| Crystal | Method | log10 of the reverse rate constant in s⁻¹ at 300 °C, per site at unit coverages | log10 of the reactive uptake coefficient per gas-surface collision at T = 300 °C |
|---|---|---|---|
| H-transfer step from adsorbed CH3CH2CH3 to the Mo(110) surface, CH3CH2CH3* → CH3CH2CH2* + H* | harmonic transition-state theory on RPBE//rev-vdW-DF2 | 1.4 | -13.7 |